First-principles data

Task: estimate the r2SCAN+rVV10 result for the band of the O-H stretch of hydrogen-bonded OH bonded to Si (one mode per cell) at the reacting site after the step O-H* + HfCp(NMe2)3 → O-Hf(NMe2)3* + CpH on α-cristobalite SiO<sub>2</sub>(101) with a single-silanol density of 4.9 nm⁻² (A<sub>cell</sub> = 1.6 nm²) (remark: such values missed their lab check in r2SCAN+rVV10; the product may have lower forms).
Answer: harmonic wavenumber 2592 cm-1 and harmonic wavenumber with D in place of H 1907 cm-1